DFT results

* BiTe<sub>4</sub>Tl<sub>5</sub> [C2/m]: HISS average electron effective mass 0.18 m_e
* AlInPt<sub>4</sub>Sb<sub>2</sub>Ti<sub>4</sub> [I-4]: DFT (r2SCAN) (remark: doubtful) average electron effective mass 0.71 m_e